Sr4PoS3 (space group Pm-3m)
functional: r2SCAN meta-GGA
hole mass (harmonic mean over directions): 0.417 m_e
highest zone-centre vibration of the computed cell: 188.2 cm⁻¹
energy of mixing from SrPo and SrS in the Fm-3m structure: 127.2 meV/atom

Al3GaN2As2 (space group Amm2)
functional: DFT (PBEsol)
density of states within about 0.4 eV of the Fermi level: 0.183 states/eV per atom

Co2InGe2 (space group P-3m1)
functional: HSE06 hybrid DFT
remark: without LO-TO splitting
highest zone-center phonon: 333 cm-1

MgY2ScN (space group P4/mmm)
functional: vdW-DF-C09
density of states within about 0.4 eV of the Fermi level: 0.730 states/eV per atom